First-principles data

A freestanding sheet of GePb₃Se₄ was studied in PET-OMAD-S (machine-learned potential), where its mixing energy relative to isostructural GeSe and PbSe sheets equals 18.81 meV atom⁻¹.